Crystal  Space group  Case  Functional  Mean distance to the nearest neighbour [Å]  Distance between the film's outermost nuclei [Å]  Shortest distance between two atoms [Å]
PbSn$_5$Te$_6$  No. 12  (010) facet, 6.7 Å thick  r²SCAN  3.109  4.384  3.096
BaCrS$_3$  No. 194  (10-10) facet, 11.4 Å thick  GGA-PBEsol  2.489  9.490  2.309
MgY2Sc  P4mm  (110) surface, 9.9 Å film  r²SCAN  3.137  7.675  2.965
YTi2Rh3  P4/mmm  (110) surface, 8.7 Å film  r²SCAN  2.619  7.478  2.472
WCrB$_2$  No. 109  (110) facet, 6.4 Å thick  r²SCAN  1.958  5.364  1.730
InGaAl3Sb5  Imm2  (010) surface, 4.4 Å film  HSE  2.633  3.332  2.603
Ta$_3$Nb$_2$C$_5$  No. 71  (010) facet, 6.7 Å thick  r²SCAN  2.160  4.662  2.079
sodium copper trifluoride  No. 62  (001) facet, 10.7 Å thick  HSE  1.974  9.777  1.852